Simulation summary

Task: estimate the B3LYP-D4/C-PCM with no outer waters result for the monoanion [Sn(C2H3O2)(OH)4(H2O)]⁻ in water solution (octahedral, singlet, ligand bound by 1 carboxyl O; ligand, in any protonation state: acetate).
Answer: distance from the Sn center to the coordinated carboxyl oxygen 2.176 Å, shortest Sn–O(hydroxide) distance 2.043 Å, longest Sn–O(hydroxo) distance 2.048 Å and Sn–O(water) bond distance 2.277 Å